{"compound": "the reaction AlH2F* → AlH2* + F* on Mo(110)", "method": "optB88-vdW//rev-vdW-DF2", "remark": "this method puts whole depositions too far uphill", "surface reaction energy ΔE, each adsorbate in its own cell [eV]": 0.78}
{"compound": "O vacancy near the interface of La-doped HfO2/SiO2 on Si(001)", "system": "0.2 Å into the amorphous HfO2 from interface 2, the first interface of SiO2 with HfO2, total charge +1, reaction: H in the O vacancy → the vacancy + H on a nearby anion", "method": "HISS", "remark": "one path at one site in one model; not checked against measurements", "forward reaction barrier [eV]": 1.94, "energy of the transition state relative to the final state [eV]": 0.15, "ΔE_rxn [eV]": 1.80}